Computed values

We ran DFT-r2SCAN on ordered Mg₀.₂₅Cd₀.₇₅Te [R3m] and found that its cell volume per atom is 35 Å³ per atom.

When the Ti-Au-Zn compound Ti₂AuZn [I4/mmm] is calculated with DFT-HSE06, the cell volume per atom is 16 Å³ per atom.

When the barium mercury fluoride BaHgF₄ [P4/mmm] is calculated with DFT-HSE06, the cell volume per atom is 17 Å³ per atom.

When the indium gallium aluminum oxide InGaAl₂O₆ [R3̄] (+1% strain applied along the [0001] axis) is calculated with PET-OMAD-S (machine-learned potential), the cell volume per atom is 11 Å³ per atom.